DFT results

formula	space group	method	result
Nb4SnC2Bi	P-6m2	DFT-r2SCAN	density of states at the Fermi level with spin-orbit coupling 0.49 per eV per atom
Ba2MgAu4Al3	P-4m2	DFT-r2SCAN	density of states at the Fermi level with spin-orbit coupling 0.67 per eV per atom
Ta4Nb2C3P3	C2/c	DFT-r2SCAN	density of states at the Fermi level with spin-orbit coupling 0.31 per eV per atom; cohesive energy per atom with spin-orbit coupling (SOC) 7.17 eV atom⁻¹
Sn6Co7Y4	Im-3m, no. 229	DFT-r2SCAN	density of states at the Fermi level with spin-orbit coupling 0.40 per eV per atom